Computed values

LC-ωPBE-D3(BJ)/SMD//B3LYP-D4 gives the aqueous cleavage of the Si-O bond of Si(OSi(OH)3)2F-OSi(OH)3 (a cluster model of SiO2) by water (helped by H3PO4) (3 extra explicit H2O, [etchant] = 1 M, associative pathway) (remark: this method missed its lab check) a Δ‡G at 25 °C (greatest increase from the reactants or any preceding local minimum) of 64.5 kJ/mol and a log₁₀(k_TST/s⁻¹) per bond (25 °C, [etchant] = 1 M) of 1.5.
ωB97X-D3(BJ) gives gaseous ZrFCl2⁺ (singlet, cation of: dichlorofluorozirconium) a Zr partial atomic charge (Hirshfeld) of 1.20 e, a F partial atomic charge (Hirshfeld) of -0.17 e and a Hirshfeld atomic charge of each Cl of -0.01 e.
RPBE on rescaled r2SCAN geometries gives C trapped at a vacancy of Ti in Ti2N (space group P42/mnm) (C next to 6 Ti and 1 N, including the vacancy's formation, C taken from diamond, removed Ti referred to the pure element) (remark: not checked against measurements) a solution energy E_sol excluding zero-point energy of 2.88 eV.
transition-state theory on r2SCAN-D4//PBE0-D3(BJ) predicts that the gas-phase reaction ZnH2 + NH3 → ZnH(NH2) + H2 (remark: not checked against measurements; the barrier from the reactants' complex may be much higher) has a log10(k′/s⁻¹), with k′ the pseudo-first-order rate constant at 100 Pa co-reactant and 200 °C of -5.1, a log10(k′/s⁻¹), with k′ the pseudo-first-order rate constant at 100 Pa co-reactant and 300 °C of -3.4 and a log10(k′/s⁻¹), with k′ the pseudo-first-order rate constant at 100 Pa co-reactant and 400 °C of -2.2.